PdRh4Ti5 (space group P4/mmm, No. 123)
functional: DFT-PBEsol
E_f: -0.71 eV/atom

Mg5Zn3O8 (space group Pm)
functional: DFT-PBEsol
E_f: -2.24 eV/atom

Mg5STe2Se2 (space group Cm)
functional: DFT-PBEsol
E_f: -1.08 eV/atom

V3Se4 (space group C2/m, No. 12)
functional: SevenNet-l3i5 (machine-learned potential)
remark: not the ground state
E_f: -0.73 eV/atom